DFT results

diamond cubic Si (Fd-3m, #227), S-N pair (S_{Si}–N_{i}), charge +1, Cs symmetry, local vibrational mode: the 3rd highest of 3, mostly of atoms other than the defect's N and S by RPBE at r2SCAN's lattice → vibrational wavenumber in the harmonic approximation using a cell with 64 sites and a single k point 586 1/cm
amorphous SiO2 with 4.1 OH per nm², band of the skeletal bend at C bonded to two C and Si (mixed with the C-C stretch of CH bonded to two C; Si-C stretch of C bonded to two C and Si; one mode per cell) at the reacting site after the step O-H* + SiPh(OMe)3 → O-SiPh(OMe)2* + MeOH, 1.5 nm² cell by r2SCAN+rVV10 (remark: such values missed their lab check in r2SCAN+rVV10; one small patch, and a learned potential made the glass; the product may have lower forms) → harmonic vibrational wavenumber ν̃ 1149 1/cm